First-principles data

* Sn2Th6As (space group P-62m): r²SCAN volume 30.4 Å³ per atom
* AuAsSe (space group Pca21): perturbation theory (r2SCAN) electronic permittivity, as AMSET was given it 15.6
* SiTe (space group Cmc21): r2SCAN+D4 formation energy -0.03 eV per atom
* FeNd3O6 (space group Cmc21): r2SCAN+U density 6.46 g/cm³, energy above competing phases 9 meV/atom